Computed values

We ran HSE06 on interstitial O near the interface of amorphous HfO2 on amorphous In3GaZn2O8 (4.3 Å into the amorphous In3GaZn2O8 from interface 2, bonded to 2 In + 2 Zn at charge +2, bonded to 3 In + 1 Zn at charge -2) (remark: one site in one model) and found that its net spin magnetic moment in charge state 0 is 0.00 μ_B, its distance from the O atom to its nearest bonded neighbour, O, charge state 0 is 1.488 Å and its intrinsic atomic orbital charge, O atom, q = 0 is -0.49 e.
We ran r²SCAN on an isolated Co atom dissolved in a-SiOₓ of composition x = 1.75 (+1 charge state, average over supercells) (remark: the glass is a bond-switching model) and found that its total magnetization at the starting point of the migration path is 2 μ_B, its dNN(Co) in the initial state of migration is 2.01 Å and its host strain energy at the start of the migration path is 0.52 eV.
When N-on-O substitutional defect near the amorphous Al2O3/amorphous InGa3Zn2O8 heterointerface (z = 1.8 Å into a-Al2O3 (z = 0 at interface 1), bonding neighbors: 2 Al, 1 Ga) is calculated with HSE06 (remark: one site in one model), the net spin magnetic moment in charge state +1 is 0.00 μ_B, the minimum bond length at the N atom (N–O bond), charge state +1 is 1.532 Å and the intrinsic atomic orbital charge, N atom, q = +1 is -0.60 e.
We ran HSE06 on interstitial H near the interface of HfO2 on In-terminated InAs(001) (6.2 Å into the InAs from interface 1, the upper cation-terminated (001) face of InAs against HfO2, bonded to 1 As at charge +1, bonded to 1 In at charge -1) (remark: one site in one model) and found that its net spin magnetic moment in charge state 0 is 1 μ_B, its minimum bond length at the H atom (H–As bond), charge state 0 is 1.544 Å, its intrinsic atomic orbital charge, H atom, q = 0 is -0.01 e and its largest atomic Hirshfeld spin population, on In, charge state 0 is 0.30 μ_B.
We ran HSE06-D3(BJ) on r2SCAN+rVV10 geometries on one Se atom on freestanding h-BN monolayer with a 4-atom nanopore (one N and its 3 nearest neighbours missing) (in the landing configuration) (remark: bonds of the sheet break open) and found that its M_tot (spin) is 0.00 μ_B, its maximum magnitude of an atomic moment opposed to the main moment, PAW-sphere integrated is 0.57 μ_B, its maximum local moment magnitude, PAW-sphere integrated is 0.57 μ_B and its theoretical E_LUMO − E_HOMO at Γ (68 sheet atoms per periodic cell) is 1.49 eV.
We ran rev-vdW-DF2 on r2SCAN+rVV10 geometries on atomic Si (one atom) on free-standing graphene with a single-ring hexavacancy lined by 6 O atoms in place of its rim carbons (permeation TS) (remark: bonds of the sheet break open) and found that its M_tot (spin) is 1.93 μ_B.
When O interstitial in the interfacial region of amorphous Al2O3 on the (-201) surface of β-Ga2O3 (0.7 Å into the β-Ga2O3 from interface 1, bonded to 1 Al + 1 Ga + 1 O at charge +1, bonded to 3 Al at charge -2) is calculated with HSE06 (remark: one site in one model), the net spin magnetic moment in charge state +1 is 1 μ_B, the distance from the O atom to its nearest bonded neighbour, O, charge state +1 is 1.290 Å, the intrinsic atomic orbital charge, O atom, q = +1 is -0.16 e and the largest atomic Hirshfeld spin population, on O, charge state +1 is 0.44 μ_B.
When C replacing O, plus added H, near the interface of an amorphous HfO2 layer on amorphous InGa3Zn2O8 (at a depth of 0.1 Å in amorphous HfO2 from interface 1) is calculated with HSE06 (remark: one site in one model; its depth differs with its charge), the net spin magnetic moment in charge state +2 is 1 μ_B and the largest atomic Hirshfeld spin population, on C, charge state +2 is 0.39 μ_B.